{"compound": "a C dangling bond (backed by three Si) near the interface of SiO2 on the polar faces of 4H-SiC", "system": "0.8 Å into the 4H-SiC from interface 2, the C face, (000-1), of 4H-SiC against SiO2, total charge 0, reaction: C-F → bare C + F in a nearby bond", "method": "r²SCAN", "remark": "one path at one site in one model; the products have a lower arrangement; not checked against measurements", "reaction energy ΔEr (EFS − EIS) [eV]": 4.43}
{"compound": "threefold-coordinated Si atom with one dangling bond and three Si neighbours, near the interface between HfO2 and Si(001)", "system": "0.7 Å into the Si from interface 2, the lower (001) face of Si against HfO2, total charge 0, reaction: Si-H + H2O → Si-OH + H2", "method": "RPBE", "remark": "one path at one site in one model; an end point may not be fully relaxed; the path dips below its end; not checked against measurements", "reaction energy ΔEr (EFS − EIS) [eV]": -0.79}